The reaction O-H* + BF3 → O-BF2* + HF (first ligand exchange) on hydroxylated α-Al₂O₃(0001) with 15.3 bridging OH per nm² (slab area 1.37 nm² per cell) was studied in transition-state theory on r2SCAN+rVV10 (remark: this method missed its lab check on barriers; a higher saddle may lie on the way; the products lie above the transition state), where its log10(r/s⁻¹) per free site from the gas at 1 Torr and 400 °C equals 3.6, its base-10 logarithm of the forward reaction rate constant (s⁻¹) from the adsorbed complex at 100 °C equals -2.7, its base-10 logarithm of the forward reaction rate constant (s⁻¹) from the adsorbed complex at 200 °C equals 0.7, its base-10 logarithm of the forward reaction rate constant (s⁻¹) from the adsorbed complex at 300 °C equals 2.8 and its base-10 logarithm of the forward reaction rate constant (s⁻¹) from the adsorbed complex at 400 °C equals 4.4.